DFT results

We ran DFT (PBEsol) on orthorhombic As2 Ba1 Cu1 Sr1 (Cmc21, No. 36) and found that its bulk modulus is 46 GPa.
We ran r2SCAN meta-GGA on cubic Ca1 Pb3 (Pm-3m, No. 221) and found that its bulk modulus is 43 GPa.